Computed values

Compound	Case	Method	Remark	Result
amorphous HfO2 with 6.7×10¹⁴ OH/cm²	reaction Hf(NEtMe)4 → HfC12H32N4(H)* (in which the surface's O-H bond parts, with what it took from the surface in brackets; Hf(NEtMe)4 = tetrakis(ethylmethylamido)hafnium) at a full inhibitor layer of aniline (bound by aniline + OH* → C6H6N* + H2O; 4.2 per nm²), less one molecule per cell,, lateral cell area 1.19 nm², under 10 Pa of gas	transition-state theory on rev-vdW-DF2//r²SCAN+rVV10	not checked against measurements; one patch of a glass that a learned potential made; with estimated vibrations	decadic logarithm of the reverse reaction rate constant, k in s⁻¹, at 250 °C 9.4
bare Ru(0001)	reaction Mn(EtCp)2 → C14H17Mn* + H* (by C-H scission; Mn(EtCp)2 = bis(ethylcyclopentadienyl)manganese), 1.01 nm² cell, gas at 10 Pa	transition-state theory on r²SCAN+rVV10	this method missed its lab check on sticking probabilities; crowded by its periodic images; other bonds change too; the adsorbed molecule has a nearly broken bond; the gas's spin state is unsure	log10 of the net rate per site in s⁻¹ at 150 °C, ignoring competing reactions 4.2; log10 of the net rate per site in s⁻¹ at 250 °C, ignoring competing reactions 4.2; log10 of the net rate per site in s⁻¹ at 350 °C, ignoring competing reactions 4.1; log10 of the net rate per site in s⁻¹ at 450 °C, ignoring competing reactions 4.1
Co native oxide surface model: wurtzite CoO(0001), 5.7 OH/nm², all bridging	H2O adsorbed on a full inhibitor layer of butylphosphonic acid (bound by BuPO3H2 → PC4H10O3* + H*; 2.8 per nm²), lateral cell area 1.40 nm², under 10 Pa of gas	transition-state theory on r²SCAN+rVV10	this method missed its lab check on layers' densities and losses; includes a rearrangement of the surface	common logarithm of the fraction of sites occupied by the intact molecule at equilibrium at 250 °C, disregarding reactions -8.3
amorphous WO3 with 4.1 OH per nm² (a model of tungsten's native oxide), carrying the product of O-H* + RuCp2 → O-Ru(C5H5)* + CpH	reaction Ru(C5H5)* + H2 → RuH* + CpH, 1.46 nm² surface unit cell	optB88-vdW//r²SCAN+rVV10	not checked against measurements; one patch of a glass that a learned potential made; the precursor's own reaction is doubtful	surface reaction barrier starting from the adsorbed state 1.11 eV; ΔE‡ relative to the separated reactants 1.00 eV; ΔE_rxn (separated reactants → adsorbed products) 0.15 eV; E(separated products) − E(separated reactants) 3.39 eV; desorption energy of the gaseous by-product 3.24 eV
bare Cu(111)	reaction HfCl4 → HfCl3* + Cl* at a full inhibitor layer of diethyl disulfide (bound by Et2S2 → 2 C2H5S*; 2.7 per nm²), 1.48 nm² cell, gas at 10 Pa	transition-state theory on rev-vdW-DF2//r²SCAN+rVV10	not checked against measurements; an unconfirmed saddle; the inhibitors move aside, over an unknown barrier; with estimated vibrations	log10 k_fwd (k_fwd in s⁻¹, adsorbed reactant) at 250 °C 5.6
hydroxyl-covered hexagonal La2O3(0001) (OH coverage 10.0 nm⁻²)	reaction [C6H6N]* + MoCl5 → Cl* + [C6H6N]MoCl4 at a full inhibitor layer of aniline (bound by aniline + OH* → C6H6N* + H2O; 3.3 per nm²), less one molecule per cell,, 1.20 nm² surface unit cell	HSE06-D3(BJ)//r²SCAN+rVV10	not checked against measurements; the slab has a lower form; the surface has many forms, and lower ones may exist	E(separated products) − E(separated reactants) -1.31 eV
clean TiN (100) facet	Mo(CO)6 adsorbed on a full inhibitor layer of benzotriazole (bound by benzotriazole → C6H4N3* + ½ H2; 5.0 per nm²), less one molecule per cell,, lateral cell area 1.78 nm², under 10 Pa of gas	transition-state theory on optB88-vdW//r²SCAN+rVV10	not checked against measurements; with estimated vibrations	common logarithm of the fraction of sites occupied by the intact molecule at equilibrium at 250 °C, disregarding reactions -8.5
bare (110) face of tungsten	MoCl5 adsorbed on a full inhibitor layer of 1-octanethiol (bound by OctSH → C8H17S* + ½ H2; 6.1 per nm²), less one molecule per cell,, 1.48 nm² surface unit cell	r²SCAN+rVV10	not checked against measurements; it binds more strongly between the inhibitors; the adsorbed precursor is ionized, so this holds only at about one per cell	molecular adsorption energy, E(surface + molecule) − E(surface) − E(molecule) -1.26 eV
bare (111) face of iridium	tetrakis(dimethylamido)hafnium adsorbed on a full inhibitor layer of (dimethylamino)trimethylsilane (bound by SiMe3(NMe2) → SiC5H14N* + ½ H2; 1.9 per nm²), lateral cell area 1.59 nm², under 10 Pa of gas	transition-state theory on rev-vdW-DF2//r²SCAN+rVV10	not checked against measurements; with estimated vibrations	common logarithm of the fraction of sites occupied by the intact molecule at equilibrium at 250 °C, disregarding reactions -9.2
a-Si2N2O (NH2: 1.7 nm⁻², OH: 3.4 nm⁻², NH: 3.4 nm⁻²)	reaction Ru(dmbd)(CO)3 → Ru(dmbd)(CO)2* + CO (Ru(dmbd)(CO)3 = tricarbonyl(2,3-dimethylbutadiene)ruthenium), lateral cell area 1.18 nm², under 10 Pa of gas	transition-state theory on optB88-vdW//r²SCAN+rVV10	r2SCAN+rVV10 missed its lab check on sticking probabilities; its edge-sharing tetrahedra may be unusually reactive; one patch of a glass that a learned potential made; the slab has a lower form	Arrhenius activation energy of the surface reaction starting from the adsorbed state at 250 °C 1.62 eV; log10 k_fwd (k_fwd in s⁻¹, adsorbed reactant) at 250 °C -2.4; decadic logarithm of the reverse reaction rate constant, k in s⁻¹, at 250 °C 10.3; log10 of the reaction probability per surface collision at 250 °C -12.6
amorphous SiO2 with 4.1×10¹⁴ OH/cm²	reaction [C2H3O2]* + Mo(MeCp)(CO)2(NO) → [C2H3O2]Mo(MeCp)(CO)(NO)* + CO (Mo(MeCp)(CO)2(NO) = dicarbonyl(methylcyclopentadienyl)(nitrosyl)molybdenum) at a full inhibitor layer of acetic acid (bound by AcOH + OH* → C2H3O2* + H2O; 3.4 per nm²), 1.45 nm² surface unit cell	r²SCAN+rVV10	not checked against measurements; from a constrained structure, not a true saddle; one patch of a glass that a learned potential made; the slab has a lower form	ΔE‡ relative to the separated reactants 0.83 eV; surface reaction barrier starting from the adsorbed state 1.56 eV
bare (110) face of molybdenum	reaction MoCl5 → MoCl4* + Cl* at a full inhibitor layer of benzenethiol (bound by PhSH → C6H5S* + ½ H2; 2.0 per nm²), less one molecule per cell,, lateral cell area 1.54 nm², under 10 Pa of gas	transition-state theory on optB88-vdW//r²SCAN+rVV10	not checked against measurements; its electronic state is in doubt; with estimated vibrations	log10 k_fwd (k_fwd in s⁻¹, adsorbed reactant) at 400 °C 12.4
hydroxylated m-ZrO2(-111) surface (4.5 bridging OH/nm²)	reaction [C5H7O2]* + Zr(NMe2)4 → NMe2* + [C5H7O2]Zr(NMe2)3* (Zr(NMe2)4 = tetrakis(dimethylamido)zirconium) at a full inhibitor layer of acetylacetone (enol) (bound by Hacac + OH* → C5H7O2* + H2O; 3.0 per nm²), 1.33 nm² surface unit cell	r²SCAN+rVV10	an unconfirmed saddle	Bader charge of the reacting O atom at the transition state -1.28 e; Bader charge of the reacting N atom at the transition state -1.14 e
bare Co(0001)	reaction C4H10O3P* → C4H10O2P* + O* at a full inhibitor layer of butylphosphonic acid (bound by BuPO3H2 → PC4H10O3* + ½ H2; 5.4 per nm²), 1.47 nm² cell	rev-vdW-DF2//r²SCAN+rVV10	r2SCAN+rVV10 missed its lab check on layers' densities and losses	activation energy (E_act) 1.45 eV
AlN(0001), with NH2 on three in four of the top Al atoms and NH3 on the rest, carrying the product of N-H* + MoOF4 → N-MoOF3* + HF	reaction MoOF3* + H2 → MoHOF2* + HF, 1.00 nm² cell, gas at 10 Pa	transition-state theory on optB88-vdW//r²SCAN+rVV10	not checked against measurements; the polar slab has an unscreened field; the precursor's own reaction is doubtful; the reference surface relaxed to a lower form	Arrhenius activation energy of the surface reaction starting from the adsorbed state at 250 °C 1.39 eV; log10 k_fwd (k_fwd in s⁻¹, adsorbed reactant) at 250 °C -3.3; decadic logarithm of the reverse reaction rate constant, k in s⁻¹, at 250 °C 9.7; Arrhenius desorption energy E_des of the gaseous product, T = 250 °C 0.46 eV; decadic logarithm of the rate constant for release of the gaseous product from the surface in s⁻¹ at 250 °C 10.6; log10 of the reaction probability per surface collision at 250 °C -16.4
clean NiSi(010) facet (space group No. 62 in the Pnma setting, shortest lattice vector b)	bis(cyclopentadienyl)ruthenium adsorbed, 1.13 nm² surface unit cell	rev-vdW-DF2//r²SCAN+rVV10	not checked against measurements; the adsorbed molecule has a nearly broken bond; the slab has a lower form	molecular adsorption energy, E(surface + molecule) − E(surface) − E(molecule) -1.97 eV